DFT results

MnNiZnGa intermetallic (space group F$\bar{4}$3m, no. 216) / DFT-r2SCAN / lightness (L*) 66 / CIE 1976 a* coordinate 7 / yellowness (b*) -12 / C*$_{ab}$ 14
Yb$_2$ScSbO$_6$ (space group P2$_1$/c, no. 14) / DFT-r2SCAN / lightness (L*) 33 / CIE 1976 a* coordinate 31 / yellowness (b*) -11 / C*$_{ab}$ 33
Rh$_4$BeSi$_2$ (rhodium beryllium silicide) (space group P4/mmm, no. 123) / DFT-r2SCAN / lightness (L*) 75 / CIE 1976 a* coordinate 2 / yellowness (b*) 4 / C*$_{ab}$ 5
Sc$_3$Mg$_3$PdAu$_2$ intermetallic (space group P$\bar{6}$2m, no. 189) / DFT-r2SCAN / lightness (L*) 81 / CIE 1976 a* coordinate -1 / yellowness (b*) 7 / C*$_{ab}$ 7
BaSrAg2Bi2 (space group P-3m1) / r²SCAN+rVV10 / lightness (L*) 77 / CIE 1976 a* coordinate -1 / yellowness (b*) 0.00 / C*$_{ab}$ 1
Sr2Pt4InBi3 (space group P-4m2) / r²SCAN+rVV10 / lightness (L*) 77 / CIE 1976 a* coordinate 1 / yellowness (b*) 12 / C*$_{ab}$ 12
Sr$_3$Ca$_4$Sn$_3$N$_2$ (strontium calcium tin nitride) (space group Cmmm, no. 65) / DFT-r2SCAN / lightness (L*) 69 / CIE 1976 a* coordinate -4 / yellowness (b*) 1 / C*$_{ab}$ 4
Ir$_5$CuZn$_6$ intermetallic (space group Cmmm, no. 65) / DFT-r2SCAN / lightness (L*) 78 / CIE 1976 a* coordinate 2 / yellowness (b*) 1 / C*$_{ab}$ 3